{"compound": "near-interfacial V_O defect with one S atom added, a-HfO2 on a-In2O3", "system": "2.4 Å into the amorphous In2O3 from interface 1", "method": "HSE06", "remark": "one site in one model; a lower structure may be missing; the passivant doesn't stay bonded at the defect; a nearby site is lower; a lower state of another sort isn't counted; includes a wider rearrangement of the stack; not checked against measurements", "energy required to remove the S atom to a free atom, with the Fermi level at the VBM of amorphous In2O3 [eV]": 10.59, "energy released on binding a free S atom, with the Fermi level at mid-gap of amorphous In2O3 [eV]": 6.51, "binding energy of S relative to a free S atom (positive if bound), Fermi level at the CBM of amorphous In2O3 [eV]": 2.44}
{"compound": "Si dangling bond (backed by two N and one O) with added S near the interface of SiO2 on Si3N4", "system": "0.7 Å into the amorphous Si3N4 from interface 2", "method": "HSE06", "remark": "one site in one model; the site was built around H, so may be tight; a lower structure may be missing; not checked against measurements", "sulfur binding energy (positive when bound, relative to the free atom) for a charge-conserving reaction at q = 0 [eV]": 3.12, "sulfur binding energy (positive when bound, relative to the free atom) for a charge-conserving reaction at q = -1 [eV]": 3.68, "energy released on binding a free S atom, with the Fermi level at mid-gap of amorphous Si3N4 [eV]": 3.53, "binding energy of S relative to a free S atom (positive if bound), Fermi level at the CBM of amorphous Si3N4 [eV]": 3.68}